DFT results

Compound; Case; Method; Remark; Result
bare Rh(111); "C atom (in C2H6N; bonded to 3 H and N; one of 2 alike) of reacted Sn(NMe2)4 (split into C6H18N3Sn (on Rh) and C2H6N (on Rh)), coverage 1.01 per nm²"; r2SCAN ΔSCF on r2SCAN+rVV10 geometries; "not checked against measurements; other products may be lower"; "core-level C 1s binding-energy shift (relative to C bonded to 3 H and N in gaseous Sn(NMe2)4, after adding the adsorbate-free surface's work function) -0.58 eV; initial-state part of the C 1s shift (relative to C bonded to 3 H and N in gaseous Sn(NMe2)4, after adding the adsorbate-free surface's work function) 1.91 eV; final-state (screening) part of the C 1s shift (relative to C bonded to 3 H and N in gaseous Sn(NMe2)4, after adding the adsorbate-free surface's work function) -2.49 eV"
(-111)-oriented monoclinic HfO2 after surface hydroxylation (2.3 × 10¹⁴ terminal and 2.3 × 10¹⁴ bridging OH groups/cm²); C atom (bonded to O and Mo, and to O of the surface) of intact adsorbed Mo(CO)6, coverage = 0.76/nm2; HSE06 ΔSCF on r2SCAN+rVV10 geometries; "not checked against measurements; a bond of the surface opens; less sure, as electrons probably drifted into a level that the hole pulls down"; core-level C 1s binding-energy shift (relative to C bonded to O and Mo in gaseous hexacarbonylmolybdenum) -1.29 eV
α-quartz SiO2(0001) with 9.7 geminal silanols per nm²; "C atom (in C3H10N, which has no bond to the surface; bonded to 2 H, N and C) of reacted HNEtMe (turned into C3H10N (with H from the slab, with no bond to the surface)), coverage 0.70 per nm²"; r2SCAN ΔSCF on r2SCAN+rVV10 geometries; "not checked against measurements; other products may be lower"; "core-level C 1s binding-energy shift (relative to C bonded to 2 H, N and C in gaseous HNEtMe) 1.19 eV; initial-state part of the C 1s shift (relative to C bonded to 2 H, N and C in gaseous HNEtMe) 1.85 eV; final-state (screening) part of the C 1s shift (relative to C bonded to 2 H, N and C in gaseous HNEtMe) -0.66 eV"
bare alpha-Al2O3 (0001); "C atom (bonded to 3 H and C; C-C 1.52 Å; one of 3 alike) of intact adsorbed W(NtBu)2(NMe2)2, coverage = 0.73/nm2"; r2SCAN ΔSCF on r2SCAN+rVV10 geometries; not checked against measurements; "core-level C 1s binding-energy shift (relative to C bonded to 3 H and C in gaseous W(NtBu)2(NMe2)2) 0.30 eV; initial-state part of the C 1s shift (relative to C bonded to 3 H and C in gaseous W(NtBu)2(NMe2)2) 1.02 eV; final-state (screening) part of the C 1s shift (relative to C bonded to 3 H and C in gaseous W(NtBu)2(NMe2)2) -0.72 eV"
Ir(111)-(2×2)-O (θ = 1/4, fcc sites); "C atom (in C3H5O; bonded to 3 H and C) of reacted EtCOOH (split into C3H5O (on Ir and O) and OH (on Ir)), coverage = 0.98/nm2"; PBEsol ΔSCF on r2SCAN+rVV10 geometries; "not checked against measurements; other products may be lower; the hole is probably overscreened in this small cell"; core-level C 1s binding-energy shift (relative to C bonded to 3 H and C in gaseous EtCOOH, after adding the adsorbate-free surface's work function) -0.81 eV
bare W(110); C atom (bonded to 3 H and O) of intact adsorbed SiMe3(OMe), coverage 0.88 per nm²; PBEsol ΔSCF on r2SCAN+rVV10 geometries; not checked against measurements; core-level C 1s binding-energy shift (relative to C bonded to 3 H and O in gaseous SiMe3(OMe), after adding the adsorbate-free surface's work function) -0.87 eV
clean (010)-oriented NiSi surface (Pnma convention, b shorter than a and c); C atom (bonded to H and 2 C, and to Si of the surface) of intact adsorbed Pt(MeCp)Me3, coverage = 0.89/nm2; r2SCAN ΔSCF on r2SCAN+rVV10 geometries; "not checked against measurements; the thin slab distorts; the surface is metastable, as it has a lower form; partly dissociated, with a bond stretched by over 18%; at best metastable, as a reacted form is lower"; "core-level C 1s binding-energy shift (relative to C bonded to H, 2 C and Pt in gaseous Pt(MeCp)Me3, 1.41, 1.43 and 2.33 Å from its heavy neighbours, after adding the adsorbate-free surface's work function) -1.00 eV; initial-state part of the C 1s shift (relative to C bonded to H, 2 C and Pt in gaseous Pt(MeCp)Me3, 1.41, 1.43 and 2.33 Å from its heavy neighbours, after adding the adsorbate-free surface's work function) 0.88 eV; final-state (screening) part of the C 1s shift (relative to C bonded to H, 2 C and Pt in gaseous Pt(MeCp)Me3, 1.41, 1.43 and 2.33 Å from its heavy neighbours, after adding the adsorbate-free surface's work function) -1.88 eV"
adsorbate-free Cu (111) facet; C atom (bonded to H, O and 2 C) of intact adsorbed iPrOH, coverage = 1.14/nm2; PBEsol ΔSCF on r2SCAN+rVV10 geometries; not checked against measurements; core-level C 1s binding-energy shift (relative to C bonded to H, O and 2 C in gaseous iPrOH, after adding the adsorbate-free surface's work function) -1.03 eV
bare Ge(100), with buckled dimers (p(2×2)); "C atom (in C5MoO5; bonded to O and Mo; one of 5 alike) of reacted Mo(CO)6 (split into C5MoO5 (on Ge) and CO (on Ge)), coverage 0.78 per nm²"; r2SCAN ΔSCF on r2SCAN+rVV10 geometries; "not checked against measurements; other products may be lower; less sure, as electrons probably drifted into a level that the hole pulls down"; "core-level C 1s binding-energy shift (relative to C bonded to O and Mo in gaseous hexacarbonylmolybdenum) -2.09 eV; final-state (screening) part of the C 1s shift (relative to C bonded to O and Mo in gaseous hexacarbonylmolybdenum) -2.04 eV"
adsorbate-free Co (0001) facet; "C atom (in C6H6N; bonded to H and 2 C; one of 2 alike) of the adsorbed product of the step aniline → NHPh* + H* (aniline dissociates at a bond to H), coverage = 1.19/nm2"; RPBE ΔSCF on r2SCAN+rVV10 geometries; "not checked against measurements; the product may have lower forms"; core-level C 1s binding-energy shift (relative to C bonded to H and 2 C in gaseous aniline, 1.39 and 1.40 Å from its heavy neighbours, after adding the adsorbate-free surface's work function) -0.40 eV
bare TiSi2 (001) substrate (C54 phase); C atom (bonded to 3 H and C) of intact adsorbed acetic acid, coverage = 0.64/nm2; RPBE ΔSCF on r2SCAN+rVV10 geometries; "not checked against measurements; the thin slab distorts; the surface is metastable, as it has a lower form"; core-level C 1s binding-energy shift (relative to C bonded to 3 H and C in gaseous AcOH, after adding the adsorbate-free surface's work function) -2.33 eV
β-Si3N4(0001) slab terminated by 6.0 NH2 and 6.0 NH per square nanometer of surface; "C atom (in C8H10O2Ru; bonded to 2 H, C and Ru; one of 2 alike) of the adsorbed product of the step Ru(dmbd)(CO)3 → Ru(dmbd)(CO)2* + CO (dmbd = 2,3-dimethylbutadiene), coverage = 0.67/nm2"; PBEsol ΔSCF on r2SCAN+rVV10 geometries; "not checked against measurements; the product may have lower forms"; core-level C 1s binding-energy shift (relative to C bonded to 2 H, C and Ru in gaseous Ru(dmbd)(CO)3) -2.09 eV
SiO2/4H-SiC(1-100); "C atom (bonded to 1 O at 1.47 Å and 3 Si at 1.87 to 1.90 Å; 1.1 Å into the 4H-SiC from the interface) in a stack"; PBEsol ΔSCF on HSE06 geometries; "atoms' shifts narrowly missed their lab check; one small model of the interface"; "core-level C 1s binding-energy shift (relative to the mean line inside the 4H-SiC) 1.46 eV; initial-state part of the C 1s shift (relative to the mean line inside the 4H-SiC) 1.19 eV; final-state (screening) part of the C 1s shift (relative to the mean line inside the 4H-SiC) 0.27 eV"
OH/H-terminated Si(100)-(2×1) (one of each per dimer, all OH on the same side of the dimer row); "C atom (bonded to 3 H and Al; one of 3 alike) of intact adsorbed AlMe3, coverage = 0.85/nm2"; PBEsol ΔSCF on r2SCAN+rVV10 geometries; "not checked against measurements; at best metastable, as a reacted form is lower"; core-level C 1s binding-energy shift (relative to C bonded to 3 H and Al in gaseous AlMe3) -2.32 eV
hydroxylated monoclinic ZrO2(-111), with 4.5 bridging OH per nm²; "C atom (bonded to 3 H and C; one of 2 alike) of intact adsorbed iPrOH, coverage 0.75 per nm²"; HSE06 ΔSCF on r2SCAN+rVV10 geometries; "not checked against measurements; a bond of the surface opens"; core-level C 1s binding-energy shift (relative to C bonded to 3 H and C in gaseous iPrOH) -0.88 eV
clean CoSi2(111) surface with Si–Co–Si trilayer termination; C atom (bonded to 3 H and C) of intact adsorbed EtOH, coverage = 0.91/nm2; PBEsol ΔSCF on r2SCAN+rVV10 geometries; "not checked against measurements; the hole is probably overscreened in this small cell"; core-level C 1s binding-energy shift (relative to C bonded to 3 H and C in gaseous EtOH, after adding the adsorbate-free surface's work function) -0.04 eV
bare RuAl(110); C atom (bonded to H and 2 C, and to Ru of the surface) of intact adsorbed NiCp2, coverage 1.00 per nm²; RPBE ΔSCF on r2SCAN+rVV10 geometries; "not checked against measurements; partly dissociated, with a bond stretched by over 18%"; core-level C 1s binding-energy shift (relative to C bonded to 4 H in gaseous CH4, after adding the adsorbate-free surface's work function) -2.31 eV
pristine surface of amorphous InGaZnO4; "C atom (in C6H15InN; bonded to 3 H and In) of reacted (3-dimethylaminopropyl)dimethylindium (split into C6H15InN (on O) and CH3 (on In)), coverage = 0.86/nm2"; r2SCAN ΔSCF on r2SCAN+rVV10 geometries; "not checked against measurements; one small patch, and a learned potential made the glass; other products may be lower"; "core-level C 1s binding-energy shift (relative to C bonded to 3 H and In in gaseous InMe2(dmp)) 0.87 eV; initial-state part of the C 1s shift (relative to C bonded to 3 H and In in gaseous InMe2(dmp)) 1.90 eV; final-state (screening) part of the C 1s shift (relative to C bonded to 3 H and In in gaseous InMe2(dmp)) -1.03 eV"
O(2×2)/Ru(0001) surface with hcp-site O at 1/4 ML coverage; "C atom (in C4H12N2Si; bonded to 3 H and N; C-N 1.48 Å; one of 2 alike) of reacted SiH2(NMe2)2 (split into C4H12N2Si (on O and Ru) and 2 × H (on Ru)), coverage = 0.99/nm2"; r2SCAN ΔSCF on r2SCAN+rVV10 geometries; "not checked against measurements; other products may be lower"; "core-level C 1s binding-energy shift (relative to C bonded to 3 H and N in gaseous SiH2(NMe2)2, after adding the adsorbate-free surface's work function) -0.89 eV; initial-state part of the C 1s shift (relative to C bonded to 3 H and N in gaseous SiH2(NMe2)2, after adding the adsorbate-free surface's work function) 1.41 eV; final-state (screening) part of the C 1s shift (relative to C bonded to 3 H and N in gaseous SiH2(NMe2)2, after adding the adsorbate-free surface's work function) -2.30 eV"
bare AlN(10-10); C atom (bonded to 3 H and C) of intact adsorbed acetic acid, coverage 1.08 per nm²; PBEsol ΔSCF on r2SCAN+rVV10 geometries; "not checked against measurements; at best metastable, as a reacted form is lower"; core-level C 1s binding-energy shift (relative to C bonded to 3 H and C in gaseous AcOH) -2.67 eV
Mo(110) surface with a 1/2 ML (2×1) oxygen overlayer in threefold sites; "C atom (in C5H7O2; bonded to O and 2 C; one of 2 alike) of reacted acetylacetone (enol) (split into C5H7O2 (on Mo) and H (on Mo)), coverage = 0.89/nm2"; r2SCAN ΔSCF on r2SCAN+rVV10 geometries; "not checked against measurements; other products may be lower"; "core-level C 1s binding-energy shift (relative to C bonded to O and 2 C in gaseous Hacac, 1.25, 1.43 and 1.50 Å from its heavy neighbours, after adding the adsorbate-free surface's work function) -2.36 eV; initial-state part of the C 1s shift (relative to C bonded to O and 2 C in gaseous Hacac, 1.25, 1.43 and 1.50 Å from its heavy neighbours, after adding the adsorbate-free surface's work function) 1.87 eV; final-state (screening) part of the C 1s shift (relative to C bonded to O and 2 C in gaseous Hacac, 1.25, 1.43 and 1.50 Å from its heavy neighbours, after adding the adsorbate-free surface's work function) -4.23 eV"
hydroxyl-terminated wurtzite ZnO(0001) with bridging OH at a surface density of 5.6 nm⁻²; C atom (bonded to 3 H and C) of intact adsorbed EtOH, coverage = 0.92/nm2; PBEsol ΔSCF on r2SCAN+rVV10 geometries; "not checked against measurements; the slab has an unscreened polarization field; at best metastable, as a reacted form is lower; a bond of the surface opens"; core-level C 1s binding-energy shift (relative to C bonded to 3 H and C in gaseous EtOH) -2.14 eV